an isolated pair of neutral O and Zn atoms, lowest electronic state found | scalar-relativistic r2SCAN | highest occupied molecular orbital (HOMO) energy at r = 0.9 Å -6.85 eV | highest occupied molecular orbital (HOMO) energy at r = 1 Å -7.09 eV | highest occupied molecular orbital (HOMO) energy at r = 1.1 Å -7.34 eV | highest occupied molecular orbital (HOMO) energy at r = 1.2 Å -7.18 eV | highest occupied molecular orbital (HOMO) energy at r = 1.3 Å -6.91 eV | highest occupied molecular orbital (HOMO) energy at r = 1.4 Å -6.65 eV
Be–Ir pair (neutral atoms, isolated), most stable electronic state found | scalar-relativistic r2SCAN | highest occupied molecular orbital (HOMO) energy at r = 1.6 Å -5.07 eV